First-principles data

When orthorhombic InNiO3(100) (Pnma) (10.6 Å thick) is calculated with r2SCAN (remark: doubtful: two programs disagree under PBEsol), the magnetization M is 0.20 μB per atom.
We ran PET-OMat-S (machine-learned potential) on tetragonal WMn2Ga (P4/mmm) and found that its softest optical mode frequency at q = 0 (negative if unstable) is 118.6 1/cm.
When the (100) surface of MgGaAs (C2) (3.7 Å film) is calculated with HSE12s (remark: doubtful: it includes the strain energy of another functional's geometry), the specific surface energy is 0.48 J m-2.
When a substitutional As impurity at the P site (next to 4 Nb, 4 P and 1 Ta) in tetragonal TaNbSi2P2 (P4mm) (site fraction 1/16) is calculated with HSEsol, the mean density of states in a window of roughly ±0.4 eV centred on E_F is 0.181 states/eV per atom.